Calculated properties

orthorhombic As3GaIn2 (Cmcm), at 6 GPa by PBE => mass density 7.008 g cm⁻³, mean nearest-neighbour (NN) spacing 2.672 Å, average In-site bond length (5 nearest neighbors) 2.761 Å
tetragonal ClINa6O2 (P4/mmm) by MACE-MPA-0 (machine-learned potential) => C44 21.33 GPa